At the PBEsol ΔSCF on r2SCAN+rVV10 geometries level, a surface Hf atom (bonded to 5 O and F, and to Cl of the adsorbate; 3.4 Å below the adsorbate-free surface's top heavy atom) beside intact adsorbed SiMe3Cl on amorphous HfO2 with 6.7 F per nm² (coverage 0.84 per nm²) (remark: its lab check passed, but had no case like this; one small patch, and a learned potential made the glass; the surface is metastable, as it has a lower form; its calibration, in a metal, may not carry over; less sure for a transition metal in a compound) shows a Hf 4f7/2 core-level binding energy (CLBE, from the surface's pre-adsorption vacuum level, aligned to one measured peak) of 22.19 eV.